First-principles data

## rocksalt MgO, interstitial H next to interstitial H, charge 0, atom: O with 1 H at 1.11 Å and 3 Mg at 1.92 to 1.93 Å, 1.1 Å from the defect
r2SCAN ΔSCF results
remark: such values missed their lab check
O 1s core-level shift (CLS) referenced to the ideal bulk crystal: -0.21 eV
initial-state component of the oxygen 1s XPS chemical shift, referenced to the defect-free host: -0.24 eV
ΔEB(O 1s) due to final-state effects (vs. the pristine host): 0.03 eV

## unsupported 4-cation-layer HfO2 (001) slab cleaved from the monoclinic P21/c phase, relaxed in-plane lattice parameters, as-cut surface areas, clean surfaces
r2SCAN+rVV10 results
remark: not checked against measurements; the film left that phase as it relaxed, and what it became depends on the search
mean interplanar spacing of cation planes 1 and 2 over both film surfaces, indexed from each surface inwards: 2.409 angstrom
mean interplanar spacing of cation planes 2 and 3 over both film surfaces, indexed from each surface inwards: 2.868 angstrom

## otherwise uncovered silicon (001) surface with 2×1 periodicity, reaction AsH* → As* + H* (decomposition of an adsorbed fragment; the group's H moves to a surface Si atom that is two bonds from its site) bridging the two atoms of one dimer (Si and Si), 2.36 nm² simulation cell
transition-state theory on rev-vdW-DF2//r2SCAN+rVV10 results
remark: r2SCAN+rVV10 missed its lab check on barriers; a spin crossing wasn't calculated; the path was followed in a higher electronic state
log10(k/s⁻¹) at 400 °C: 7.9
log10(k/s⁻¹) at 600 °C: 9.0
log10(k/s⁻¹) at 800 °C: 9.7
log10(k/s⁻¹) at 1000 °C: 10.2

## free-standing (100) slab of polar orthorhombic (Pca21) ZrO2 with 6 cation layers, polar axis along c, 1×2 supercell, clean surfaces, 2 Al substituting for Zr in the outermost cation layer, 1 O vacancy, both per 51 Å² supercell
r2SCAN on r2SCAN+rVV10 geometries results
remark: not checked against measurements
dissolution energy of α-Al₂O₃ in the host, with monoclinic ZrO2 expelled: 0.082 eV per Al
vacuum-level step change ΔΔE_vac (doped minus undoped, dopant side minus opposite side): 0.52 eV

## WSi2 [I4/mmm], Al on W's site
PBEsol results
remark: not checked against measurements
formation energy above that of the most favorable Al site, at the W-rich extreme where the formation energy of a native defect falls to zero: 6.98 eV
formation energy above that of the most favorable Al site, at the Si-rich extreme where the formation energy of a native defect falls to zero: 0.00 eV
formation energy relative to the most stable Al site, at the midpoint of the chemical potential range: 3.03 eV

## the aqueous oxidation of the Si-Si bond of SiH2(OH)-SiH2F (a cluster model of silicon) by peracetic acid, 3 further explicit waters, etchant at 1 mol/L, multistep oxidation
LC-ωPBE-D3(BJ)/SMD//B3LYP-D4 results
remark: this method missed its lab check; in ωB97M-V/SMD it lies below a neighboring minimum, so is no barrier from that side
Gibbs free energy difference ΔG at 25 °C of transition state 1 (Si-O formation accompanied by H transfer) with respect to the sum of the isolated reactants: 22.5 kJ/mol

## a-GaZnO (Ga:Zn = 1:2), Zn atom (neighbours O at 1.91, 1.93, 2.05 and 2.08 Å; nearest metal Zn at 2.92 Å; 4.96 Å from the defect) at an O vacancy holding one H (charge 0; as H on metal; the missing O was bonded to 2 Ga and 2 Zn; nearest metals Ga at 1.8 Å, Zn at 2.6 Å, Zn at 2.8 Å, Zn at 3.3 Å and Ga at 3.4 Å)
LAK on r2SCAN geometries results
remark: not checked against measurements; a learned potential made the glass; the isotropic part lacks core polarization; this form is never the stable one in HSE06
⁶⁷Zn Fermi contact coupling constant: -9.0 MHz
principal ⁶⁷Zn hyperfine coupling constant of smallest magnitude: -8.4 MHz
principal ⁶⁷Zn HFCC (middle in magnitude): -8.9 MHz
largest-magnitude principal value of the ⁶⁷Zn hyperfine tensor: -9.5 MHz

## non-crystalline Ta2O5 with 4.7 surface OH groups per square nanometer, reaction O-H* + MoO2Cl2 → O-MoOCl2(OH)* at a full inhibitor layer of aniline (bound by aniline + OH* → C6H6N* + H2O; 3.9 per nm²), less one molecule per cell,, 1.27 nm² slab cell, gas phase at 10 Pa
transition-state theory on HSE06-D3(BJ)//r2SCAN+rVV10 results
remark: not checked against measurements; an unconfirmed saddle; one patch of a glass that a learned potential made; the product can fall back, so it assumes a further step that takes 1 s; the slab has a lower form; with estimated vibrations
log10 of the net rate per site in s⁻¹ at 250 °C, ignoring competing reactions: -6.1
log10 of the net rate per site in s⁻¹ at 400 °C, ignoring competing reactions: -7.8
log10 of the net rate per site in s⁻¹ at 550 °C, ignoring competing reactions: -8.9

## gas-phase reaction Ru(iPr-amd)2(CO)2 + NH3 → Ru(NH2)(iPr-amd)(CO)2 + HiPr-amd, iPr-amd: N,N'-diisopropylacetamidinato
ωB97M(2)//PBE0-D3(BJ) results
remark: not checked against measurements; the saddle lies below the separated products; the barrier from the reactants' complex may be much higher
single-step enthalpy of the transition state relative to separated reactants at 298 K: 23.3 kJ/mol

## uncovered (0001) face of ruthenium, surface Ru atom (bonded to H and 9 Ru; level with the adsorbate-free surface's top heavy atom; one of 2 alike) beside the adsorbed product of the step RuCp2 → C10H9Ru* + H* (RuCp2 dissociates at a C-H bond of a ring), areal coverage of 0.99 per square nanometer
r2SCAN ΔSCF on r2SCAN+rVV10 geometries results
remark: its lab check passed, but had no case like this; the product may have lower forms
ruthenium 3d5/2 electron binding energy below the Fermi level after calibration against a single experimental peak: 279.69 eV
ΔEB(Ru 3d5/2) relative to the substrate line: -0.30 eV
initial-state contribution to the Ru 3d5/2 core-level shift relative to the substrate peak: -0.23 eV
final-state contribution to the Ru 3d5/2 core-level shift relative to the substrate peak: -0.07 eV

## cubic diamond (C), Cl substitutional, charge -1, spin 1, about C2v symmetry, nucleus: C with 4 C at 1.53 to 1.56 Å, 2.56 Å from the atom with the most spin, mean of 4 alike
DD-PBE0 on HSE06 geometries results
isotropic ¹³C hyperfine coupling constant: 8.74 MHz
dipolar ¹³C hyperfine coupling constant T (A∥ = a_iso + 2T): 0.68 MHz
local spin population from Voronoi analysis: 0.011 electrons

## a free-standing (001) film of 6 cation layers cut from polar orthorhombic (Pca21) Hf0.5Zr0.5O2, polar axis c, Hf and Zr in alternate planes, 1×2 cell, with 3 × (OH⁻ added on the positive face and H⁺ added on the negative face) per 53 Å² cell
HSE06 on r2SCAN+rVV10 geometries results
remark: not checked against measurements; sensitive to the arrangement of H; the k-mesh can miss a band edge
electron affinity χ of the positively poled surface, referenced to the bulk conduction band minimum: 2.41 eV
electron affinity of the P− face measured from the bulk EC: 1.69 eV

## zincblende BP, Cr-for-B substitution, q = +1, 2 unpaired spins
r2SCAN + T-matrix results
remark: not checked against measurements; leaves out scattering by the defect's spin or reorientation
phonon frequency at the scattering resonance: 4.1 THz

## RhCl(CO)2 + SiH4 → Rh(SiH3)(CO)2 + HCl (silylation, gas phase)
transition-state theory with Eckart tunneling on ωB97M-V//ωB97X-D3(BJ) results
remark: not checked against measurements
log10 of the high-pressure-limit rate constant (cm³ molecule⁻¹ s⁻¹) at 100 °C: -15.1
log10 of the high-pressure-limit rate constant (cm³ molecule⁻¹ s⁻¹) at 200 °C: -14.6
log10 of the high-pressure-limit rate constant (cm³ molecule⁻¹ s⁻¹) at 300 °C: -14.3
log10 of the high-pressure-limit rate constant (cm³ molecule⁻¹ s⁻¹) at 400 °C: -14.0

## a (111) superlattice of perovskite SrTiO3 and CaHfO3, 3 and 1 cation planes in turn, stress-free, space group R3
r2SCAN+rVV10 results
remark: not checked against measurements
proportion of the valence band edge derived from oxygen states: 0.96
titanium character of the conduction-band-edge states: 0.86
oxygen character of the conduction-band-edge states: 0.06
hafnium character of the conduction-band-edge states: 0.05

## polar o-phase ZrO2 with Si replacing 12.5% of the cations plane by plane, in adjacent cation planes normal to its a axis, fully relaxed (zero stress), Zr28Si4O64 supercell, single ferroelectric domain, Voigt axes 1 ∥ long lattice vector and 3 ∥ P counted from fluorite
HSE06 results
remark: not checked against measurements
elastic tensor component C44: 83 GPa
elastic tensor component C55: 58 GPa
elastic tensor component C66: 102 GPa

## reaction Al(hfac)(CH3)* → Al(hfac)* + CH3* on Al-terminated θ-CuAl2(001), hfac: hexafluoroacetylacetonate
rev-vdW-DF2 results
remark: this method puts whole depositions too far uphill
energy of reaction with all species adsorbed separately: 0.93 eV

## gaseous VCl4⁺, singlet, cation of: vanadium tetrachloride
ωB97X-D3(BJ) results
vanadium–chlorine distance (centre to ligand): 2.043 angstrom
smallest chlorine–vanadium–chlorine angle: 109 °
largest angle subtended at V by two Cl atoms: 110 °

## B + S system (two neutral atoms in free space), spin treatment: unrestricted, state: lowest found
scalar-relativistic r2SCAN results
excess of α over β electrons at an interatomic distance of 0.07 Å: 3
excess of α over β electrons at an interatomic distance of 0.1 Å: 3
excess of α over β electrons at an interatomic distance of 0.125 Å: 1
excess of α over β electrons at an interatomic distance of 0.15 Å: 1
excess of α over β electrons at an interatomic distance of 0.2 Å: 1
excess of α over β electrons at an interatomic distance of 0.25 Å: 1

## the reaction SiCl2I2* → SiCl2I* + I* on Si-terminated TiSi(210) (axes b < c < a)
rev-vdW-DF2 results
remark: the barrier may be too low, as DFT didn't follow the whole path; it probably has a faster way to split
Si–I distance in the transition state, breaking bond: 3.18 angstrom
absolute value of the transition-state imaginary frequency, frozen slab: 15 cm-1
net QTAIM charge on the adsorbate in the transition state: -0.94 e
zero-point energy correction to the forward activation energy: -0.01 eV

## C2H2* → 2 CH* step on Rh(111) bearing an adlayer of 3.0 CHC/nm², periodic surface cell of 1.01 square nanometres
r2SCAN+rVV10//rev-vdW-DF2 results
remark: the same calculation in rev-vdW-DF2 missed its lab check on clean surfaces' barriers; any barrier to entering the layer is left out; the slab's lower magnetic state isn't used
TS energy vs. gas-phase reactant: -2.07 eV

## S substituting for Al at the metastable form of the coincidence interface of RuAl(110) with O-terminated α-quartz SiO2(0001), solute coverage 1 atom per 1.26 nm², 10:6 coincidence cell, 0° rotation, SiO2 strained 1.1% and -1%
r2SCAN results
remark: not checked against measurements; an idealized interface, with no sites tried inside the SiO2; the partner has distorted; the clean interface may be only metastable; may not be fully relaxed; the host has moments that may be an artifact; the interface was relaxed in a higher electronic state; the solute relaxes over 1 Å off that site
min E_seg vs. substitutional solute in bulk RuAl (E_seg < 0: segregation favored): -1.49 eV

## single nitrogen vacancy near the interface of fully strained Al0.25Ga0.75N on (0001)-oriented GaN, in GaN, 0.9 Å from interface 2 (GaN (000-1), N face, against Al0.25Ga0.75N), 1 Al + 3 Ga neighbours
r2SCAN results
remark: one site in one model; one charge is only metastable; the same calculation in HSE06 missed its lab check
+3/+1 trap level above the GaN valence band edge: -0.02 eV
+2/+1 trap level above the GaN valence band edge: -0.09 eV
+1/0 trap level above the GaN valence band edge: 2.52 eV
0/-1 trap level above the GaN valence band edge: 2.78 eV

## ZrO2 with the monoclinic P21/c crystal structure, epitaxially strained to the (001) plane of the polar phase at -2% biaxial strain, in its own lowest-energy orientation
r2SCAN+rVV10 results
remark: not checked against measurements
average clamped static dielectric constant: 18.8
clamped out-of-plane static dielectric constant with the long axis normal to the film and the 2-fold axis in-plane: 16.0
⟨ε∞⟩: 4.92
lowest principal low-frequency permittivity at constant strain, electronic plus ionic: 15.7
intermediate principal static κ at fixed strain: 19.8
largest principal static relative permittivity ε^S: 20.9